Calculated properties

CdAl2Te4 in P-42m by HSE06 → calculated band gap 2.19 eV